Computed values

* Ga3Al5N7P (space group P3m1): r2SCAN meta-GGA mean atomic volume 11.7 Å3/atom
* C18H14O2Se2 (space group P-1), at 1 GPa: BEEF-vdW mean atomic volume 11.1 Å3/atom
* Y4N3 (space group R-3m), at 4 GPa: SevenNet-0 (machine-learned potential) mean atomic volume 17.3 Å3/atom
* PtNi₁₅ (space group P6̄m2, hexagonal): r2SCAN meta-GGA mean atomic volume 10.9 Å3/atom